When RbPbInP2 [P-4m2] is calculated with PET-MAD-S 1.6 (machine-learned potential), the volume is 36.6 Å³ per atom.